Computed values

Task: estimate the PBEsol with the coupling to phonons result for Al2Ti5C2N (#166).
Answer: linear specific heat coefficient 10.40 mJ/(mol K²)

Task: estimate the PBEsol with the coupling to phonons result for RaNbO3 (R-3m).
Answer: linear specific heat coefficient 3.02 mJ/(mol K²)

Q: What does PBEsol with the coupling to phonons give for LiGe (#123)?
A: The linear specific heat coefficient is 2.23 mJ/(mol K²).

Q: What does PBEsol with the coupling to phonons give for Sc2ZrP2H2 (R-3m)?
A: The linear specific heat coefficient is 4.03 mJ/(mol K²).

Task: estimate the PBEsol with the coupling to phonons result for NbTi2H2 (#139).
Answer: linear specific heat coefficient 21.90 mJ/(mol K²)

Q: What does PBEsol with the coupling to phonons give for Ag2CdZn (P4/mmm)?
A: The linear specific heat coefficient is 2.91 mJ/(mol K²).

Task: estimate the PBEsol with the coupling to phonons result for ThSbAs (#139).
Answer: linear specific heat coefficient 2.80 mJ/(mol K²)

Q: What does PBEsol with the coupling to phonons give for AlCaLi (#74)?
A: The linear specific heat coefficient is 4.86 mJ/(mol K²).

Task: estimate the PBEsol with the coupling to phonons result for LiTi2Mo (Fm-3m).
Answer: linear specific heat coefficient 9.91 mJ/(mol K²)

Q: What does PBEsol with the coupling to phonons give for CaRh6Si3B (P-6m2)?
A: The linear specific heat coefficient is 14.09 mJ/(mol K²).

Q: What does PBEsol with the coupling to phonons give for ZnRh3La2 (#166)?
A: The linear specific heat coefficient is 14.16 mJ/(mol K²).

Q: What does PBEsol with the coupling to phonons give for ZnNb5Zr2 (#123)?
A: The linear specific heat coefficient is 43.66 mJ/(mol K²).

Q: What does PBEsol with the coupling to phonons give for TaLiB4 (#191)?
A: The linear specific heat coefficient is 2.01 mJ/(mol K²).

Task: estimate the PBEsol with the coupling to phonons result for CuBa2Si (#194).
Answer: linear specific heat coefficient 13.68 mJ/(mol K²)

Task: estimate the PBEsol with the coupling to phonons result for Heusler Ru2TiAl (Fm-3m).
Answer: linear specific heat coefficient 13.03 mJ/(mol K²)

Task: estimate the PBEsol with the coupling to phonons result for Ga3Zr4Ge (#25).
Answer: linear specific heat coefficient 12.07 mJ/(mol K²)

Q: What does PBEsol with the coupling to phonons give for half-Heusler CuMgSb?
A: The linear specific heat coefficient is 1.14 mJ/(mol K²).

Task: estimate the PBEsol with the coupling to phonons result for GaTcZr (#74).
Answer: linear specific heat coefficient 6.41 mJ/(mol K²)

Task: estimate the PBEsol with the coupling to phonons result for InTi2N (#166).
Answer: linear specific heat coefficient 9.86 mJ/(mol K²)

Task: estimate the PBEsol with the coupling to phonons result for Pd2BaP2 (#123).
Answer: linear specific heat coefficient 3.71 mJ/(mol K²)

Task: estimate the PBEsol with the coupling to phonons result for PdLaSi (#187).
Answer: linear specific heat coefficient 11.84 mJ/(mol K²)

Task: estimate the PBEsol with the coupling to phonons result for Cu2Yb (#74).
Answer: linear specific heat coefficient 4.22 mJ/(mol K²)

Task: estimate the PBEsol with the coupling to phonons result for TiP-type HfP.
Answer: linear specific heat coefficient 1.51 mJ/(mol K²)

Task: estimate the PBEsol with the coupling to phonons result for Be2Cu3Li (#123).
Answer: linear specific heat coefficient 4.44 mJ/(mol K²)